Ca2Rh5AlP2 (P4/mbm); r2SCAN; electrons per atom (filled shells, Rh 4d) 8.4; band centre from the Fermi level (filled shells, Rh 4d) -3.01 eV; electrons per atom (filled shells, Al 3p) 2.3; band centre from the Fermi level (filled shells, Al 3p) -3.12 eV; electrons per atom (filled shells, P 3p) 3.5; band centre from the Fermi level (filled shells, P 3p) -5.66 eV
Rb4U3PuO12 (C2/m); r2SCAN+U; electrons per atom (filled shells, Rb 4p) 5.9; band centre from the valence band top (filled shells, Rb 4p) -9.80 eV; electrons per atom (filled shells, U 6d) 1.7; band centre from the valence band top (filled shells, U 6d) -3.73 eV; electrons per atom (filled shells, U 5f) 2.5; band centre from the valence band top (filled shells, U 5f) -1.92 eV